First-principles data

Formula	Symmetry	Method	Remark	Electron effective mass m* [m_e]
In2Ga2AsSb2P	Pm	HISS	-	0.07
rhombohedral CsKS	R-3m, No. 166	SCAN	-	0.37
tetragonal ordered Sr0.5Ca0.5MoO4	I-4, No. 82	r2SCAN	-	2.75
monoclinic ordered BaSi0.5Ge0.5O3	P21, No. 4	PBEsol	-	0.43
trigonal HfSn2S4Se2	P-3m1, No. 164	BEEF-vdW	-	0.48
orthorhombic Cd2AlAsN4	Pmn21, No. 31	LDA	-	0.19
rhombohedral Al7PAs5Sb	R3m, No. 160	r2SCAN	-	0.33
trigonal LiLuSTe	P3m1, No. 156	LDA+SOC	-	0.67
HgCd5S4Te2	R3	v2-sregTM	-	0.09
orthorhombic Cs2Rb2AuIBr2	Cmmm, No. 65	rMS-RPBEl	-	0.76
MgZn3STe2Se	Pmm2	GLLB-SC	-	0.17
orthorhombic AlNbO4	Cmmm, No. 65	MVS	-	0.94
monoclinic Cu2CdSiSe3Te	Cm, No. 8	WC	doubtful: the gap is so narrow that the bands may be inverted	0.06
monoclinic MgAs2O6	C2/m, No. 12	N12	-	0.48
rhombohedral Cs3WO3F3	R3, No. 146	r2SCAN	doubtful	3.32
monoclinic Rb2SrPb2Se4	C2/m, No. 12	r2SCAN	-	0.35
BeMg2CdTe4	P-42m	TASK	-	0.24
CsRbCdMg2O4	Cm	mTASK	-	0.48
Y2O2ClI	P4mm	mBEEF	-	2.08
trigonal LaYCu2O4	P-3m1, No. 164	AM05	-	0.87
trigonal CdZn2Se2Te	P3m1, No. 156	HSE06	-	0.11
trigonal NaRhTe2	P-3m1, No. 164	r2SCAN	-	0.23
trigonal CsLiTeBr6	P312, No. 149	LAK	-	1.74
monoclinic Cs2BaCaZnSe4	Cm, No. 8	PBEsol	-	0.29
trigonal ordered Cd0.75Hg0.25S0.5Se0.5	P3m1, No. 156	PBEsol+D3	doubtful: the gap is so narrow that the bands may be inverted	0.05
BaSWO6	P3	PBEsol	-	1.45
rhombohedral Al3B4N7	R3m, No. 160	PBEsol	-	0.42
monoclinic SrZn2PbTeSe3	Pm, No. 6	r2SCAN	-	0.29
orthorhombic LaAuOS	Cmme, No. 67	LDA	-	0.29
rhombohedral YGaSe3	R3m, No. 160	HSE06+D3(BJ)	-	0.17
rhombohedral BeBiO3	R3, No. 146	LDA	-	2.11
monoclinic ordered Mg0.8Zn0.2S0.4Te0.4Se0.2	Cm, No. 8	PBEsol	-	0.19